Calculations on the (221) surface of Mg3Ni2 (P4/mbm) (no spin) with DFT (r2SCAN) yield a surface energy per unit area of 1.19 J/m². Calculations on NNbO7Rb4Sr2Zr (Pc) with r2SCAN+U ΔSCF, scaled to measurement yield an estimated lowest 4f→5d absorption energy of Ce³⁺ of 2.11 eV. Calculations on Br24Li6Sn8Tl (P-1) with HSEsol yield a calculated VBM–CBM gap of 2.29 eV. Calculations on Bi2Mg16O19 (Aem2) with r2SCAN+U yield a magnetization M of 0.00 μB per atom.